Calculated properties

diamond cubic Si [Fd-3m], interstitial Be, in its lowest form at each charge; HSE06; principal value of the isotropic elastic dipole tensor, P, for q = +2 and EF = E_VBM (positive = expansive) 2.3 eV
B2 ruthenium monoaluminide [Pm-3m], Al-site P (PAl); RPBE (remark: not checked against measurements); elastic dipole P, with Pij = P δij (positive for expansion of the host) -4.0 eV